Computed values

When a surface Co atom (bonded to 9 Co, and to C of the adsorbate; 0.1 Å above the adsorbate-free surface's top heavy atom; one of 3 alike) beside intact adsorbed CO on bare Co(0001) surface (coverage 1.19 per nm²) is calculated with r²SCAN+rVV10, the minimum Co–Co bond length is 2.45 Å, the longest Co–Co bond length is 2.48 Å and the Co–C(ads) bond length is 1.96 Å.